We ran r2SCAN on Fr2MoAgBr6 (space group #225) and found that its electron effective mass is 0.38 electron masses.